According to DFT-r2SCAN, rhombohedral FeAlB2O6 in R-3 (remark: not the ground state; doubtful) has a directionally averaged hole effective mass (harmonic mean) of 2.301 mₑ.
At the DFT-PBEsol level, hexagonal ZnRbAs in P-6m2 (remark: doubtful: the gap is so narrow that the bands may be inverted) shows a directionally averaged hole effective mass (harmonic mean) of 0.151 mₑ.
According to DFT-r2SCAN, tetragonal HgCd4Te5 in I-4m2 has a directionally averaged hole effective mass (harmonic mean) of 0.162 mₑ.
At the MS1 level, tetragonal CuKCl2 in I-42d shows a directionally averaged hole effective mass (harmonic mean) of 2.208 mₑ.
At the HLE17 level, tetragonal Ga5PAs4 in I-4 shows a directionally averaged hole effective mass (harmonic mean) of 0.126 mₑ.
At the r²SCAN+D3(BJ) level, orthorhombic SrBa2O3 in Cmcm (remark: doubtful) shows a directionally averaged hole effective mass (harmonic mean) of 0.888 mₑ.
According to DFT-PBEsol, K3Ag3BiP in R3m has a directionally averaged hole effective mass (harmonic mean) of 0.557 mₑ, a Hill shear modulus of 10.03 GPa, an E_Hill of 26.38 GPa, a frequency of the highest optical mode at Γ in the computed cell of 304.5 1/cm, a mixing enthalpy with respect to R-3m K3Ag3Bi2 and R-3m K3Ag3P2 of 15.81 meV/atom and a Poisson's ratio from the Hill-averaged bulk and shear moduli of 0.315.
According to LMBJ, trigonal Ag2NaRbSe2 in P-3m1 has a directionally averaged hole effective mass (harmonic mean) of 0.347 mₑ.
At the mBJ level, NaCdPTe4 in I-4 shows a directionally averaged hole effective mass (harmonic mean) of 1.301 mₑ.
According to AM05, MgCuP in F-43m has a directionally averaged hole effective mass (harmonic mean) of 0.209 mₑ.
According to MS-B86bl, hexagonal CdCaPH in P63mc has a directionally averaged hole effective mass (harmonic mean) of 0.600 mₑ.
According to DFT-PBEsol, tetragonal B4CO4 in I-4 has a directionally averaged hole effective mass (harmonic mean) of 1.737 mₑ, a Hill shear modulus of 222.0 GPa, an E_Hill of 517.6 GPa, a c11 of 493.2 GPa and a c12 of 159.1 GPa.
At the DFT-r2SCAN level, Mg2HgZn3Te6 in P3m1 shows a directionally averaged hole effective mass (harmonic mean) of 0.278 mₑ.
At the OFR2 level, Ag2Ga2S3Te in C2 shows a directionally averaged hole effective mass (harmonic mean) of 0.312 mₑ.
According to r²SCAN+rVV10, trigonal Nb2SrCa3O9 in P-3m1 (remark: doubtful) has a directionally averaged hole effective mass (harmonic mean) of 1.859 mₑ.
At the DFT-PBEsol level, rhombohedral Na4KF5 in R-3m (remark: doubtful) shows a directionally averaged hole effective mass (harmonic mean) of 3.026 mₑ.